DFT results

According to r2SCAN, the (001) surface of SrZnCl4 (I41/a) (3.6 Å film) has an ionization potential of 7.82 eV. At the PBEsol level, Pt5FeV2 (No. 65) (remark: doubtful) shows a density of states within about 0.4 eV of the Fermi level of 0.865 states/eV per atom, a spin polarisation near the Fermi level of -39.21 %, a largest spin moment on one atom of 2.673 μB and an energy of mixing from VPt3 and VFe3 in the I4/mmm structure of -55.24 meV/atom.